## ZnEt2 adsorbed on bare tetragonal W2N(001), of the β-Mo2N type, coverage 0.68 per nm², intact
r2SCAN+rVV10 results
remark: the surface is metastable, as it has a lower form; at best metastable, as a reacted form is lower in r2SCAN+rVV10
closest bonding distance of adsorbate Zn to surface W: 2.65 Å
closest bonding distance of adsorbate C to surface W: 2.54 Å
closest bonding distance of adsorbate H to surface W: 2.23 Å
largest-magnitude change in Zn-C bond length on adsorption (signed): 0.140 Å
largest-magnitude change in C-H bond length on adsorption (signed): 0.017 Å